First-principles data

GGA-PBEsol run on GeHfSiO₆ (P2) finished: average electron effective mass = 0.67 m₀
r²SCAN run on AlGa₅P₂As₄ (P1) finished: average electron effective mass = 0.11 m₀
rev-vdW-DF2 run on GeBi₂Se₂Te₂ (R3m) (remark: doubtful) finished: average electron effective mass = 0.14 m₀
GGA-PBE run on ordered Sc₀.₆Al₀.₁Ga₀.₃N (Amm2) finished: average electron effective mass = 0.26 m₀
LDA run on ZnGa₂S₄ (R3̄m) finished: average electron effective mass = 0.17 m₀
revPBE+D3(BJ) run on InGaAlN₃ (P2₁) finished: average electron effective mass = 0.20 m₀
LDA run on Ba3SrF8 (Pm-3m) finished: average electron effective mass = 0.60 m₀
GGA-PBE run on Cd₂Zn₄S₃Te₂Se (Cm) (remark: doubtful: the gap is so narrow that the bands may be inverted) finished: average electron effective mass = 0.09 m₀
PBE+D3(BJ) run on CdHgBr4 (C2/m) finished: average electron effective mass = 0.29 m₀
PBE+D3(BJ) run on orthorhombic PbO, 2D form, 1 layer finished: average electron effective mass = 0.39 m₀
r²SCAN+D3(BJ) run on ordered In₀.₁₂₅Ga₀.₅Al₀.₃₇₅As (Pm) finished: average electron effective mass = 0.09 m₀
optB88-vdW run on Ge4SSe3 (Pmc21) finished: average electron effective mass = 0.25 m₀
GGA-PBEsol run on Al₄As₃PO₁₆ (I4̄) finished: average electron effective mass = 0.64 m₀
PBE+D3(BJ) run on InGaS2 (R3m) finished: average electron effective mass = 0.16 m₀
GGA-PBE run on BiPTa₂O₄S₄ (Cm) (remark: doubtful) finished: average electron effective mass = 1.17 m₀
r²SCAN run on Cd₂PI (R3m) finished: average electron effective mass = 0.11 m₀
r²SCAN run on ordered Al₀.₄In₀.₂Ga₀.₄P₀.₆As₀.₄ (Cm) finished: average electron effective mass = 0.12 m₀
PW91 run on Ga2Al2P3N (I-42m) finished: average electron effective mass = 0.22 m₀
LDA run on MgSn3O4 (Pmm2) finished: average electron effective mass = 0.39 m₀
GLLB-SC run on ordered GeSn₀.₅Si₁.₅N₄ (Pm) finished: average electron effective mass = 0.38 m₀
GGA-PBEsol run on ScZr₂TaO₈ (I4̄) (remark: doubtful) finished: average electron effective mass = 1.11 m₀
LDA run on Mg₃Cd₃TeS₅ (P31m) finished: average electron effective mass = 0.16 m₀
GGA-PBEsol run on Y2Sc4AlGaN8 (Cmmm) finished: average electron effective mass = 0.26 m₀
GGA-PBE run on Na3LiS6 (Cm) (remark: doubtful) finished: average electron effective mass = 0.50 m₀